Simulation summary

rhombohedral GeI3 in R-3 by r²SCAN+D3(BJ) => volume 42.8 Å3/atom
La3In3Se2S4 in P1 by evGW0@r²SCAN => computed smallest direct gap 1.980 eV